When Ca3MoO6 [No. 167] is calculated with r2SCAN+U, the G is 52 GPa and the Young's modulus is 132 GPa.

When NiMo2O7 [No. 2] is calculated with r2SCAN+U+rVV10, the G is 40 GPa and the Young's modulus is 104 GPa.

We ran r²SCAN on Ta2NbBi [No. 129] and found that its G is 22 GPa and its Young's modulus is 59 GPa.

When CsBaI3 [Pnma] is calculated with r²SCAN, the G is 4 GPa and the Young's modulus is 10 GPa.

When NaHfTi2N4 [P3m1] is calculated with r²SCAN, the G is 52.2 GPa and the Young's modulus is 142 GPa.

When UHf3C4 [No. 221] is calculated with r²SCAN, the G is 143 GPa and the Young's modulus is 354 GPa.

We ran r2SCAN+rVV10 on CdS [No. 148] and found that its G is 11 GPa and its Young's modulus is 31 GPa. Experiment gives CdS (P63mc) a Young's modulus of 45 GPa. Experiment gives CdS (hexagonal, P63mc) a shear modulus of 15 GPa (293 K, polycrystal average from single-crystal data).

We ran r2SCAN+rVV10 on In3TeSe2 [No. 185] and found that its G is 14 GPa and its Young's modulus is 36 GPa.

When CaTa3Ru4 [No. 229] is calculated with r²SCAN, the G is 97 GPa and the Young's modulus is 256 GPa.

When Na4Mg3ZnH12 [No. 2] is calculated with r²SCAN, the G is 30 GPa and the Young's modulus is 73 GPa.

When NaTaPd6 [No. 123] is calculated with r²SCAN, the G is 65 GPa and the Young's modulus is 169 GPa.

When Ti3O [No. 182] is calculated with r²SCAN, the G is 64 GPa and the Young's modulus is 170 GPa.